{"compound": "BeCdS2", "space_group": "I-42d, no. 122", "method": "at 0 K, r2SCAN", "largest clamped Pockels coefficient r [pm/V]": 2.11, "largest clamped n³r over the permittivity along the field [pm/V]": 3.04, "clamped n³r in the best direction [pm/V]": 27.3}
{"compound": "TiPb3O5", "space_group": "P2_1, no. 4", "method": "at 0 K, r2SCAN+rVV10", "largest clamped Pockels coefficient r [pm/V]": 4.05, "largest clamped n³r [pm/V]": 49.0, "clamped n³r over the permittivity along the field in the best direction [pm/V]": 2.20}
{"compound": "BiAs2S4", "space_group": "P1, no. 1", "method": "at 0 K, r2SCAN+rVV10", "largest clamped Pockels coefficient r [pm/V]": 17.88, "largest clamped n³r [pm/V]": 562.8, "clamped n³r over the permittivity along the field in the best direction [pm/V]": 21.12}
{"compound": "LiBC4N4", "space_group": "P-43m, no. 215", "method": "at 0 K, r2SCAN+rVV10", "largest clamped Pockels coefficient r [pm/V]": 1.32, "largest clamped n³r [pm/V]": 4.2, "clamped n³r over the permittivity along the field in the best direction [pm/V]": 1.52}
{"compound": "Mg3HgTe4", "space_group": "I-42m", "method": "at 0 K, r2SCAN", "largest clamped Pockels coefficient r [pm/V]": 7.23, "clamped n³r in the best direction [pm/V]": 110.8, "largest clamped n³r over the permittivity along the field [pm/V]": 11.17}
{"compound": "orthorhombic AlAgO2", "method": "at 0 K, r2SCAN", "largest clamped Pockels coefficient r [pm/V]": 5.28, "clamped n³r over the permittivity along the field in the best direction [pm/V]": 4.45, "largest clamped n³r [pm/V]": 40.6}
{"compound": "In3PS3", "space_group": "Cmc21", "method": "at 0 K, r2SCAN", "largest clamped Pockels coefficient r [pm/V]": 5.13, "clamped n³r in the best direction [pm/V]": 80.6, "largest clamped n³r over the permittivity along the field [pm/V]": 6.73}
{"compound": "Nb3Ta5Na3K5O24", "space_group": "P1, no. 1", "method": "at 0 K, r2SCAN", "largest clamped Pockels coefficient r [pm/V]": 68.62, "largest clamped n³r over the permittivity along the field [pm/V]": 9.28, "clamped n³r in the best direction [pm/V]": 720.7}
{"compound": "InSi3C3N", "space_group": "Pm, no. 6", "method": "at 0 K, r2SCAN", "largest clamped Pockels coefficient r [pm/V]": 0.63, "largest clamped n³r over the permittivity along the field [pm/V]": 1.02, "clamped n³r in the best direction [pm/V]": 11.3}
{"compound": "cubic Sn2K2O3", "method": "at 0 K, r2SCAN+rVV10", "largest clamped Pockels coefficient r [pm/V]": 0.69, "largest clamped n³r [pm/V]": 7.1, "clamped n³r over the permittivity along the field in the best direction [pm/V]": 0.82}
{"compound": "chalcopyrite BeSiAs2", "method": "at 0 K, r2SCAN", "largest clamped Pockels coefficient r [pm/V]": 0.94, "clamped n³r over the permittivity along the field in the best direction [pm/V]": 2.64, "largest clamped n³r [pm/V]": 28.1}
{"compound": "GaSi3C3N", "space_group": "Pm, no. 6", "method": "at 0 K, r2SCAN", "largest clamped Pockels coefficient r [pm/V]": 0.39, "largest clamped n³r over the permittivity along the field [pm/V]": 0.61, "clamped n³r in the best direction [pm/V]": 6.1}
{"compound": "InMg2CuS4", "space_group": "I-42m, no. 121", "method": "at 0 K, r2SCAN", "largest clamped Pockels coefficient r [pm/V]": 1.36, "largest clamped n³r over the permittivity along the field [pm/V]": 2.25, "clamped n³r in the best direction [pm/V]": 18.0}
{"compound": "zinc-blende AlAs", "space_group": "F-43m", "method": "at 0 K, r2SCAN", "largest clamped Pockels coefficient r [pm/V]": 1.11, "largest clamped n³r over the permittivity along the field [pm/V]": 2.55, "clamped n³r in the best direction [pm/V]": 26.0}
{"compound": "HgAgAsS3", "space_group": "Cc, no. 9", "method": "at 0 K, r2SCAN+rVV10", "largest clamped Pockels coefficient r [pm/V]": 11.48, "largest clamped n³r [pm/V]": 249.2, "clamped n³r over the permittivity along the field in the best direction [pm/V]": 12.66}
{"compound": "Ga2Na2GeS6", "space_group": "Fdd2, no. 43", "method": "at 0 K, r2SCAN", "largest clamped Pockels coefficient r [pm/V]": 1.42, "largest clamped n³r over the permittivity along the field [pm/V]": 1.57, "clamped n³r in the best direction [pm/V]": 12.1}
{"compound": "β-SeO2", "method": "at 0 K, r2SCAN+rVV10", "largest clamped Pockels coefficient r [pm/V]": 11.39, "largest clamped n³r [pm/V]": 87.5, "clamped n³r over the permittivity along the field in the best direction [pm/V]": 10.24}
{"compound": "MgLi2GeO4", "space_group": "Pmn2_1, no. 31", "method": "at 0 K, r2SCAN", "largest clamped Pockels coefficient r [pm/V]": 1.74, "largest clamped n³r over the permittivity along the field [pm/V]": 1.30, "clamped n³r in the best direction [pm/V]": 8.3}
{"compound": "Ba3SiO5", "space_group": "I4/mcm", "method": "at 0 K, the Pockels tensor", "largest clamped Pockels coefficient r [pm/V]": 0.00, "clamped n³r over the permittivity along the field in the best direction [pm/V]": 0.00, "largest clamped n³r [pm/V]": 0.00}
{"compound": "Al2CTe", "space_group": "I-42d, no. 122", "method": "at 0 K, r2SCAN+rVV10", "largest clamped Pockels coefficient r [pm/V]": 0.79, "clamped n³r in the best direction [pm/V]": 19.1, "largest clamped n³r over the permittivity along the field [pm/V]": 1.61}
{"compound": "Te2SeO7", "space_group": "Pmn21", "method": "at 0 K, r2SCAN+rVV10", "largest clamped Pockels coefficient r [pm/V]": 6.57, "largest clamped n³r [pm/V]": 52.9, "clamped n³r over the permittivity along the field in the best direction [pm/V]": 3.49}
{"compound": "InLi4SbO6", "space_group": "C2, no. 5", "method": "at 0 K, r2SCAN", "largest clamped Pockels coefficient r [pm/V]": 0.86, "largest clamped n³r over the permittivity along the field [pm/V]": 0.33, "clamped n³r in the best direction [pm/V]": 5.5}
{"compound": "AlAgTeS", "space_group": "I2_12_12_1, no. 24", "method": "at 0 K, r2SCAN", "largest clamped Pockels coefficient r [pm/V]": 2.95, "largest clamped n³r over the permittivity along the field [pm/V]": 5.27, "clamped n³r in the best direction [pm/V]": 49.2}
{"compound": "half-Heusler SnPtZr", "method": "at 0 K, r2SCAN+rVV10", "largest clamped Pockels coefficient r [pm/V]": 0.18, "largest clamped n³r [pm/V]": 10.9, "clamped n³r over the permittivity along the field in the best direction [pm/V]": 0.562}